| Formula | Symmetry | Functional | Result |
|---|---|---|---|
| LaNiPdSbAs | P4/nmm | r²SCAN | La 5d projected DOS at the Fermi level (states/eV per La atom) 0.30; La 4f projected DOS at the Fermi level (states/eV per La atom) 0.092; Ni 3d projected DOS at the Fermi level (states/eV per Ni atom) 0.35; Pd 4d projected DOS at the Fermi level (states/eV per Pd atom) 0.31; Sb 5s projected DOS at the Fermi level (states/eV per Sb atom) 0.023; Sb 5p projected DOS at the Fermi level (states/eV per Sb atom) 0.40 |
| monoclinic Ti6IrPt5 | C2/m | r²SCAN | Ti 3d projected DOS at the Fermi level (states/eV per Ti atom) 0.82; Ir 5d projected DOS at the Fermi level (states/eV per Ir atom) 0.24; Pt 5d projected DOS at the Fermi level (states/eV per Pt atom) 0.18 |